Calculated properties

* CrC2 [P6/mmm], on the lattice of CrB2: PBEsol+SOC total magnetic moment per atom 0.65 Bohr magnetons per atom
* Y2Mn3CoGa4 [P-4m2], on the lattice of Y2Mn3CoSi4: PBEsol total magnetic moment per atom 0.65 Bohr magnetons per atom
* barium chromate(V) (Ba3Cr2O8) [R-3m, #166], +1.5% biaxial strain in the (10-10) plane: r²SCAN total magnetic moment per atom 0.15 Bohr magnetons per atom
* Co2NiAl5 [R-3m, #166], at 3 GPa: r²SCAN total magnetic moment per atom 0.46 Bohr magnetons per atom
* Mn2Au10AlIn [I4/mmm, #139], spins alternating (101) planes: LDA total magnetic moment per atom 0.00 Bohr magnetons per atom
* Fe5PtNi6 [Immm, #71]: LDA (VWN) total magnetic moment per atom 1.42 Bohr magnetons per atom
* CrNi3Al2 [Cmmm]: PBEsol total magnetic moment per atom 0.54 Bohr magnetons per atom
* YTiF6 [Fm-3m, #225], +0.5% biaxial strain in the (110) plane: HSE06 total magnetic moment per atom 0.12 Bohr magnetons per atom
* CsMnOsO6 [P312, #149]: WC total magnetic moment per atom 0.40 Bohr magnetons per atom
* NiZrGeAs [P4/nmm, #129]: TM total magnetic moment per atom 0.07 Bohr magnetons per atom
* alpha-oxygen [C2/m, #12], +1% uniaxial strain along [010]: HISS (remark: doubtful: a reported test of magnetic order or of stability may not show what is said of it) total magnetic moment per atom 1.00 Bohr magnetons per atom
* Gd2S2Te [P-3m1, #164], on the lattice of Ac2S2Te: SOGGA total magnetic moment per atom 2.80 Bohr magnetons per atom